Calculated properties

PBEsol + Boltzmann transport with a constant relaxation time gives tetragonal SnAu2Y2 [P42/mnm, no. 136] (r2SCAN-relaxed structure) (remark: the same calculation in r2SCAN missed its lab check on Hall coefficients for a constant mean free path; so anisotropic that a polycrystal's value can lie far from the mean) an ordinary low-field Hall coefficient RH for B ∥ a at 295 K (negative for electrons) of -2.62 ×10⁻¹⁰ m³/C, an ordinary part of the weak-field Hall coefficient at 295 K for H//c (RH < 0 if electron-like) of 2.85 ×10⁻¹⁰ m³/C and a direction-averaged ordinary low-field Hall coefficient RH at 295 K (negative for electrons) of -0.799 ×10⁻¹⁰ m³/C.
PBEsol + Boltzmann transport with a constant relaxation time predicts that orthorhombic ruthenium diboride (after r2SCAN structural relaxation, unit cell with a < c < b) (remark: the same calculation in r2SCAN missed its lab check on Hall coefficients for a constant mean free path; a component's sign depends on the scattering that is assumed) has an ordinary low-field Hall coefficient RH for B ∥ a at 295 K (negative for electrons) of 0.695 ×10⁻¹⁰ m³/C, an ordinary Hall coefficient for B ∥ b and ωcτ ≪ 1 at 295 K (RH < 0 for electrons) of 2.94 ×10⁻¹⁰ m³/C, an ordinary part of the weak-field Hall coefficient at 295 K for H//c (RH < 0 if electron-like) of 6.42 ×10⁻¹⁰ m³/C and a direction-averaged ordinary low-field Hall coefficient RH at 295 K (negative for electrons) of 3.35 ×10⁻¹⁰ m³/C.
LAK + Boltzmann transport with a constant relaxation time predicts that tetragonal Ru2CaAs2 [I4/mmm, no. 139] (r2SCAN-relaxed structure) (remark: the same calculation in r2SCAN missed its lab check on Hall coefficients for a constant mean free path) has an ordinary low-field Hall coefficient RH for B ∥ a at 295 K (negative for electrons) of 3.94 ×10⁻¹⁰ m³/C, an ordinary part of the weak-field Hall coefficient at 295 K for H//c (RH < 0 if electron-like) of -1.98 ×10⁻¹⁰ m³/C and a direction-averaged ordinary low-field Hall coefficient RH at 295 K (negative for electrons) of 1.97 ×10⁻¹⁰ m³/C.
RPBE + Boltzmann transport with electron-phonon scattering gives hcp caesium (remark: the same calculation in r2SCAN missed its lab check on Hall coefficients for a constant mean free path) an ordinary low-field Hall coefficient RH for B ∥ a at 295 K (negative for electrons) of -8.17 ×10⁻¹⁰ m³/C, an ordinary part of the weak-field Hall coefficient at 295 K for H//c (RH < 0 if electron-like) of -7.06 ×10⁻¹⁰ m³/C, a direction-averaged ordinary low-field Hall coefficient RH at 295 K (negative for electrons) of -7.80 ×10⁻¹⁰ m³/C and a 295 K Hall mobility calculated from directional means (phonon scattering only) of 30 cm² V⁻¹ s⁻¹.
LAK + Boltzmann transport with a constant mean free path predicts that cubic InCu4Y [F-43m, no. 216] (r2SCAN-relaxed structure) (remark: the same calculation in r2SCAN missed its lab check; its Fermi surface is small, so slight doping could change this greatly) has a low-field ordinary Hall constant at 295 K (positive if hole-like) of -70.0 ×10⁻¹⁰ m³/C.
HSE06 + Boltzmann transport with a constant relaxation time predicts that orthorhombic Y5Ge4 [Cmce, no. 64] (relaxed using the r2SCAN functional, b the shortest axis and a the longest) (remark: the same calculation in r2SCAN missed its lab check on Hall coefficients for a constant mean free path; so anisotropic that a polycrystal's value can lie far from the mean) has an ordinary low-field Hall coefficient RH for B ∥ a at 295 K (negative for electrons) of 15.0 ×10⁻¹⁰ m³/C, an ordinary Hall coefficient for B ∥ b and ωcτ ≪ 1 at 295 K (RH < 0 for electrons) of 2.67 ×10⁻¹⁰ m³/C, an ordinary part of the weak-field Hall coefficient at 295 K for H//c (RH < 0 if electron-like) of 6.70 ×10⁻¹⁰ m³/C and a direction-averaged ordinary low-field Hall coefficient RH at 295 K (negative for electrons) of 8.11 ×10⁻¹⁰ m³/C.
LAK + Boltzmann transport with a constant relaxation time gives hexagonal Au5Sr [P6/mmm, no. 191] (r2SCAN-relaxed structure) (remark: the same calculation in r2SCAN missed its lab check on Hall coefficients for a constant mean free path) an ordinary low-field Hall coefficient RH for B ∥ a at 295 K (negative for electrons) of -0.093 ×10⁻¹⁰ m³/C, an ordinary part of the weak-field Hall coefficient at 295 K for H//c (RH < 0 if electron-like) of -1.47 ×10⁻¹⁰ m³/C and a direction-averaged ordinary low-field Hall coefficient RH at 295 K (negative for electrons) of -0.552 ×10⁻¹⁰ m³/C.
LAK + Boltzmann transport with a constant mean free path predicts that CaMg2 [P63/mmc] (r2SCAN structure) (remark: the same calculation in r2SCAN missed its lab check) has an ordinary low-field Hall coefficient RH for B ∥ a at 295 K (negative for electrons) of 4.21 ×10⁻¹⁰ m³/C, an ordinary part of the weak-field Hall coefficient at 295 K for H//c (RH < 0 if electron-like) of 2.49 ×10⁻¹⁰ m³/C and a direction-averaged ordinary low-field Hall coefficient RH at 295 K (negative for electrons) of 3.64 ×10⁻¹⁰ m³/C.
LAK + Boltzmann transport with a constant relaxation time predicts that Ca5Au4 [P21/c] (r2SCAN structure, axes c < a < b) (remark: the same calculation in r2SCAN missed its lab check on Hall coefficients for a constant mean free path) has a direction-averaged ordinary low-field Hall coefficient RH at 295 K (negative for electrons) of -3.15 ×10⁻¹⁰ m³/C.
PBEsol + Boltzmann transport with a constant relaxation time gives orthorhombic Sc4NCl6 [Pbam, no. 55] (r2SCAN-relaxed structure, c < a < b) (remark: the same calculation in r2SCAN missed its lab check on Hall coefficients for a constant mean free path; so anisotropic that a polycrystal's value can lie far from the mean; numerically unsure, as it hardly conducts in one direction) an ordinary low-field Hall coefficient RH for B ∥ a at 295 K (negative for electrons) of -46.6 ×10⁻¹⁰ m³/C, an ordinary Hall coefficient for B ∥ b and ωcτ ≪ 1 at 295 K (RH < 0 for electrons) of -46.4 ×10⁻¹⁰ m³/C, an ordinary part of the weak-field Hall coefficient at 295 K for H//c (RH < 0 if electron-like) of 77.5 ×10⁻¹⁰ m³/C and a direction-averaged ordinary low-field Hall coefficient RH at 295 K (negative for electrons) of -5.19 ×10⁻¹⁰ m³/C.
HSE06 + Boltzmann transport with a constant relaxation time predicts that NaTl-type LiZn [Fd-3m] (r2SCAN structure) (remark: the same calculation in r2SCAN missed its lab check on Hall coefficients for a constant mean free path) has a low-field ordinary Hall constant at 295 K (positive if hole-like) of 0.827 ×10⁻¹⁰ m³/C.
HSE06 + Boltzmann transport with a constant relaxation time predicts that tetragonal Ni2SrAs2 [I4/mmm, no. 139] (r2SCAN-relaxed structure) (remark: the same calculation in r2SCAN missed its lab check on Hall coefficients for a constant mean free path; so anisotropic that a polycrystal's value can lie far from the mean) has an ordinary low-field Hall coefficient RH for B ∥ a at 295 K (negative for electrons) of 0.970 ×10⁻¹⁰ m³/C, an ordinary part of the weak-field Hall coefficient at 295 K for H//c (RH < 0 if electron-like) of -1.19 ×10⁻¹⁰ m³/C and a direction-averaged ordinary low-field Hall coefficient RH at 295 K (negative for electrons) of 0.251 ×10⁻¹⁰ m³/C.